According to r2SCAN meta-GGA, Ta substituting for Ru at the Σ5 (310)[001] symmetric tilt grain boundary in CsCl-type RuAl (substituting for Ru 1.7 Å from the boundary plane, one solute atom per 0.84 nm²) (remark: not checked against measurements) has an E_seg relative to a substitutional site in bulk RuAl (negative if bound) of -0.12 eV.